formula & symmetry & method & result \\
\hline
triclinic Cu$_{2}$Ti$_{5}$S$_{10}$ & P$\bar{1}$, no. 2 & HSE06 & computed E$_{g}$ 0.0 eV \\
orthorhombic ScCu$_{6}$Au$_{6}$ & Immm, no. 71 & r²SCAN & ρ × λ (worst axis) 15.8 ×10⁻¹⁶ Ω m² \\
CsSrAsS4 & P21/m & r2SCAN+rVV10 & occupied S 3p band center relative to the valence band maximum -1.56 eV \\
cubic VCrIrSi & F$\bar{4}$3m, no. 216 & r²SCAN & spectral position of the reflectivity minimum 400 nm; reflectivity at the dip 51 % \\
tetragonal BaY$_{2}$Ag$_{3}$ & P4/mmm, no. 123 & r²SCAN & bulk modulus B 51 GPa \\
tetragonal BaSrAl & I4mm, no. 107 & r²SCAN & spectral position of the reflectivity minimum 440 nm; reflectivity at the dip 39 % \\
hexagonal La$_{3}$CrIn$_{3}$Ge$_{2}$ & P$\bar{6}$2m, no. 189 & r²SCAN & per-atom electron population of the occupied Ge(4p) states 2.8; germanium 4p band centre (filled states only, Fermi level at zero) -2.22 eV \\
trigonal AlRuIrO$_{6}$ & P$\bar{3}$1c, no. 163 & r²SCAN & per-atom electron population of the occupied Al(3p) states 0.6; aluminum 3p band centre (filled states only, Fermi level at zero) -6.02 eV; per-atom electron population of the occupied Ru(4d) states 5.8; ruthenium 4d band centre (filled states only, Fermi level at zero) -3.97 eV; per-atom electron population of the occupied Ir(5d) states 6.6; iridium 5d band centre (filled states only, Fermi level at zero) -3.82 eV \\
Mo2Te3S & P3m1 & r2SCAN+rVV10 & per-atom electron population of the occupied Mo(4d) states 5.4; occupied Mo 4d band center relative to the valence band maximum -2.86 eV; per-atom electron population of the occupied Te(5s) states 1.8; occupied Te 5s band center relative to the valence band maximum -11.67 eV; per-atom electron population of the occupied Te(5p) states 4.0; occupied Te 5p band center relative to the valence band maximum -3.50 eV \\
trigonal LaScPt$_{2}$Si$_{2}$ & P$\bar{3}$m1, no. 164 & r²SCAN & DOS(E$_{F}$) 0.34 per eV per atom \\
Ba2CaPdO6 & Fm-3m & r²SCAN & interband ε$_{2}$ at 3 eV 0.76; interband ε$_{2}$ at 5 eV 1.4 \\
tetragonal Sr$_{2}$ZrPt$_{4}$Sn$_{3}$ & P$\bar{4}$m2, no. 115 & r²SCAN & size of the Zr NMR quadrupolar coupling C$_{Q}$ 28.7 MHz; max. NQR freq. (Zr) 8.60 MHz \\